Computed values

Within transition-state theory on rev-vdW-DF2//r2SCAN+rVV10, the reaction Ru(EtCp)* + H2 → RuH* + EtCpH on amorphous WO3 with 4.1 OH per nm² (a model of tungsten's native oxide), carrying the product of O-H* + Ru(EtCp)(dmpd) → O-Ru(EtCp)* + Hdmpd (1.46 nm² cell, gas at 10 Pa) (remark: not checked against measurements; a structure isn't fully relaxed; one patch of a glass that a learned potential made; the precursor's own reaction is doubtful; with estimated vibrations) is found to have an Arrhenius desorption energy E_des of the gaseous product, T = 250 °C of 3.38 eV and a decadic logarithm of the rate constant for release of the gaseous product from the surface in s⁻¹ at 250 °C of -13.6.
Within transition-state theory on ωB97M-V//r2SCAN+rVV10, the reaction O-[C5H10F3Si]* + HfCl4 → O-HfCl3* + [C5H10F3Si]Cl at a full inhibitor layer of (dimethylamino)dimethyl(3,3,3-trifluoropropyl)silane (bound by SiMe2(C2H4CF3)(NMe2) + H* → SiC5H10F3* + C2H7N; 2.1 per nm²) on a-SiO₂ with an OH site density of 4.1 sites/nm² (lateral cell area 1.45 nm², under 10 Pa of gas) (remark: not checked against measurements; one patch of a glass that a learned potential made; the slab has a lower form; with estimated vibrations) is found to have a common logarithm of the forward reaction rate coefficient (per second, from the adsorbed state) at 250 °C of -5.6.
Tetrakis(dimethylamido)hafnium adsorbed on a full inhibitor layer of aniline (bound by aniline + OH* → C6H6N* + H2O; 4.6 per nm²), less one molecule per cell, on hydroxylated m-HfO₂(1̄11) (2.3 terminal OH/nm², 2.3 bridging OH/nm²) (lateral cell area 1.31 nm², under 10 Pa of gas) was studied in transition-state theory on ωB97M-V//r2SCAN+rVV10 (remark: not checked against measurements; with estimated vibrations), where its log10(equilibrium coverage) of the molecularly adsorbed species at 250 °C, as a fraction of sites and with reactions neglected equals -7.7.
Within optB88-vdW//r2SCAN+rVV10, the reaction Ru(tmm)(CO)3 → Ru(CO)3* + tmm* (Ru(tmm)(CO)3 = tricarbonyl(trimethylenemethane)ruthenium) at a full inhibitor layer of isopropanol (bound by iPrOH → C3H7O* + ½ H2; 3.4 per nm²), less one molecule per cell, on clean Cu(111) (1.48 nm² periodic slab model) (remark: not checked against measurements; from a constrained structure, not a true saddle; the inhibitors move aside, over an unknown barrier; the top may be a constrained point on the way into the layer) is found to have an apparent barrier (transition state vs. separated reactants) of -0.19 eV and a transition-state energy difference between the inhibited and uninhibited surfaces (inhibited − uninhibited, each at its best site) of -0.08 eV.
Within r2SCAN+rVV10, (tert-butylimido)tris(dimethylamido)tantalum adsorbed on a full inhibitor layer of butanethiol (bound by BuSH → C4H9S* + ½ H2; 6.1 per nm²) on clean W(110) (1.48 nm² periodic slab model) (remark: not checked against measurements) is found to have a ΔE_ads for the molecularly adsorbed state (negative = stable) of -0.59 eV.
The reaction C6H5S* + H2 → PhSH + H* at a full inhibitor layer of benzenethiol (bound by PhSH → C6H5S* + ½ H2; 2.8 per nm²) on clean TiN(100) surface (1.78 nm² periodic slab model) was studied in RPBE//r2SCAN+rVV10 (remark: r2SCAN+rVV10 missed its lab check on layers' densities and losses; other bonds change too), where its overall reaction energy, separated reactants to separated products equals 0.54 eV and its desorption energy E_des of the gas-phase product equals -0.34 eV.
The reaction CCTBA → Co2(CO)5(C6H10)* + CO* (CCTBA = dicobalt hexacarbonyl tert-butylacetylene) on clean Co(0001) (lateral cell area 1.47 nm², under 10 Pa of gas) was studied in transition-state theory on r2SCAN+rVV10 (remark: this method missed its lab check on sticking probabilities; from a constrained structure, not a true saddle; the product can fall back, so it assumes a further step that takes 1 s; with estimated vibrations), where its base-10 logarithm of the per-site net rate in s⁻¹ at 150 °C, assuming no competing reactions equals -2.7, its base-10 logarithm of the per-site net rate in s⁻¹ at 250 °C, assuming no competing reactions equals -2.0, its base-10 logarithm of the per-site net rate in s⁻¹ at 350 °C, assuming no competing reactions equals -1.4 and its base-10 logarithm of the per-site net rate in s⁻¹ at 450 °C, assuming no competing reactions equals -1.0.
Within transition-state theory on r2SCAN+rVV10 (no better than guessing on published processes), the initial uptake of tricarbonyl(2,3-dimethylbutadiene)ruthenium with no inhibitor on TiN(111), with a full layer of F in the places of the next N versus methylated amorphous SiO2 (a model of SiOCH), with 2.8 Si-CH3 and 1.4 OH per nm² (precursor supplied at 10 Pa) (remark: this method missed its lab check on sticking probabilities; first steps on ideal surfaces, not a film's selectivity; one patch of a glass that a learned potential made; the limits are for a further step that takes 1 s or no time; the slab may have a lower form; this approach missed its lab check on selectivity; uptake on F-covered TiN may be too high; uptake on SiOCH may be too low) is found to have a lower limit of log10 of the uptake rate on F-covered TiN over that on SiOCH (250 °C) of -4.2, a lower limit of log10 of the uptake rate on F-covered TiN over that on SiOCH (350 °C) of -3.1, a upper limit of log10 of the uptake rate on F-covered TiN over that on SiOCH (250 °C) of -2.5 and a upper limit of log10 of the uptake rate on F-covered TiN over that on SiOCH (350 °C) of -0.5.
Within transition-state theory on optB88-vdW//r2SCAN+rVV10, the reaction [C6H8]H* + RuO4 → [C6H8]ORuO2(OH)* at a full inhibitor layer of 1-hexyne (bound by BuCCH → C6H9* + ½ H2; 6.3 per nm²) on clean Ru(0001) (lateral cell area 1.57 nm², under 10 Pa of gas) (remark: not checked against measurements; an unconfirmed saddle; with estimated vibrations) is found to have a log10 of the backward rate constant (s⁻¹) at 250 °C of -4.2 and a log10 of the probability of reaction per gas-surface collision at 250 °C of -8.5.
The reaction N-H* + HfCp(NMe2)3 → N-Hf(NMe2)3* + CpH (HfCp(NMe2)3 = (cyclopentadienyl)tris(dimethylamido)hafnium) on amorphous Si₃N₄ with 4.3×10¹⁴ cm⁻² NH₂ and 4.3×10¹⁴ cm⁻² NH (1.16 nm² periodic slab model) was studied in r2SCAN+rVV10 (remark: its edge-sharing tetrahedra may be unusually reactive; one patch of a glass that a learned potential made; the slab has a lower form), where its length of the new Hf-N bond in the product equals 2.13 Å.
MoO2Br2 adsorbed on a full inhibitor layer of acetic acid (bound by AcOH + OH* → C2H3O2* + H2O; 5.4 per nm²), less one molecule per cell, on a-Al₂O₃ with an OH site density of 7.2 sites/nm² (1.11 nm² periodic slab model) was studied in optB88-vdW//r2SCAN+rVV10 (remark: not checked against measurements; one patch of a glass that a learned potential made; the reference layer relaxed to a lower form; the slab has a lower form), where its ΔE_ads for the molecularly adsorbed state (negative = stable) equals -1.11 eV.
Within r2SCAN+rVV10, the reaction Hf(NMe2)4 → C8H23HfN4* + H* (by C-H scission, on the surface's metal atoms; Hf(NMe2)4 = tetrakis(dimethylamido)hafnium) at a full inhibitor layer of butanethiol (bound by BuSH → C4H9S* + ½ H2; 5.0 per nm²), less one molecule per cell, on Mo(110), with half a layer of O in threefold hollows (2×1) (1.82 nm² cell) (remark: an unconfirmed saddle; the inhibitors move aside, over an unknown barrier; the reference layer relaxed to a lower form) is found to have an interatomic distance between the reacting carbon and hydrogen atoms at the transition state of 1.79 Å, an interatomic distance between the reacting hydrogen and molybdenum atoms at the transition state of 2.28 Å and an interatomic distance between the reacting carbon and molybdenum atoms at the transition state of 3.74 Å.